First-principles data

L1₁-ordered PtCu
functional: PBEsol
ρ(300 K): 3.2 μΩ·cm

ordered Ga$_{0.875}$Al$_{0.125}$S (#156), ε = +1% along [11-20], all other strain components zero
functional: r2SCAN+D3(BJ)
softest optical mode frequency at q = 0 (negative if unstable): 15.05 cm^-1

GaP (#205)
functional: r2SCAN+SOC
theoretical bandgap: 0.52 eV
lab value: GaP (phase not stated): band gap = 2.26 eV (indirect, approximate)

ordered Na$_{0.5}$Li$_{1.5}$S (#115)
functional: PBEsol
remark: without LO-TO splitting
highest-frequency Γ mode without LO–TO splitting: 436 cm^-1

CdBe7S5Se3 (P3m1)
functional: r2SCAN+D3(BJ)-ATM
mean high-frequency relative permittivity: 5.317
mean long-wavelength refractive index: 2.306
linear birefringence (e-ray index minus o-ray index): 0.050

Y$_2$CuZnAs$_2$O$_2$ (#115), (110) in-plane biaxial strain of +0.8%
functional: MACE-MPA-0 (machine-learned potential)
softest optical mode frequency at q = 0 (negative if unstable): 51.87 cm^-1

L12 TiPd3 (Pm-3m), -3% uniaxial strain along [111]
functional: r2SCAN
softest optical mode frequency at q = 0 (negative if unstable): 130.5 cm^-1

BaSr3Cl4F4 (I4mm)
functional: HSE06
remark: doubtful
hole effective mass (harmonic mean over directions): 1.175 m₀

Ti2Ru3IrAl2 (P4/mmm)
functional: optB88-vdW
average volume per atom: 14.2 Å3/atom

RbHI$_2$ (#140)
functional: SevenNet-0 (machine-learned potential)
modulus of rigidity (Hill average): 3.94 GPa
Hill Young's modulus E$_H$: 9.81 GPa
elastic stiffness c11: 13.53 GPa
elastic stiffness c12: 6.17 GPa
elastic stiffness c13: 1.81 GPa
elastic stiffness c33: 11.81 GPa

LaScInN$_3$ (#10)
functional: LDA
remark: doubtful: it includes the strain energy of another functional's geometry
E$_f$: -1.13 eV per atom

Rb4HClBr2 (P2/m)
functional: r2SCAN
theoretical bandgap: 4.02 eV

ordered Al$_{0.8}$Ga$_{0.2}$N (#71)
functional: PET-OMAD-S+D3(BJ) (machine-learned potential)
average volume per atom: 8.3 Å3/atom

CsCu3Se2 (P-3m1)
functional: PBEsol
theoretical direct band gap: 1.411 eV

MgSc2In (Pmmm)
functional: HSE12s
theoretical bandgap: 0.00 eV

hcp In (#194)
functional: PBEsol
phonon-limited basal-plane resistivity at room temperature: 12.24 μΩ·cm
ρ$_{ph}$(300 K) along c: 9.271 μΩ·cm
electron-phonon coupling parameter: 1.161
electron mean free path (EMFP) at room temperature: 6.889 nm
lab value: In (I4/mmm): resistivity = 8.33 μΩ cm (in the basal plane, 298 K), electron–phonon coupling constant = 0.85 (point-contact (transport-like) lambda, free-electron model, point-contact spectroscopy); In (tetragonal, I4/mmm): resistivity = 8 μΩ cm (single crystal, along c, 298 K)

SrPdO3 (C2/m), +2% biaxial strain in the (010) plane, other dimensions held
functional: optB86b-vdW
theoretical direct band gap: 1.548 eV

Pb$_4$SSe$_2$Te (#65)
functional: HISS
theoretical direct band gap: 0.808 eV

CaAgP (#194)
functional: HSEsol
theoretical direct band gap: 0.839 eV

CoNiCuSn$_2$ (#156)
functional: vdW-DF-cx
density of states N(E) averaged over approximately E$_F$ ± 0.2 eV: 0.605 states/eV per atom

Ag$_2$SnF$_6$ (#162)
functional: r2SCAN+D3(BJ)-ATM
remark: doubtful
hole effective mass (harmonic mean over directions): 2.809 m₀

Nb2Mo3 (I4/mmm)
functional: HSE06
density of states N(E) averaged over approximately E$_F$ ± 0.2 eV: 0.435 states/eV per atom

PbCdSn2Se4 (P2/m)
functional: LDA
modulus of rigidity (Hill average): 28.51 GPa
Hill Young's modulus E$_H$: 74.17 GPa
polycrystalline Poisson's ratio ν (Hill average): 0.301
polycrystalline longitudinal sound velocity: 3.724 km/s
transverse acoustic velocity v$_T$ in polycrystalline form: 1.988 km/s
Debye temperature Θ$_D$ from the average sound velocity: 225.8 K

TiIrRhIn (#119)
functional: MACE-MPA-0 (machine-learned potential)
elastic stiffness c44: 88.94 GPa
polycrystalline Poisson's ratio ν (Hill average): 0.323
polycrystalline longitudinal sound velocity: 5.031 km/s
transverse acoustic velocity v$_T$ in polycrystalline form: 2.575 km/s
Debye temperature Θ$_D$ from the average sound velocity: 341.3 K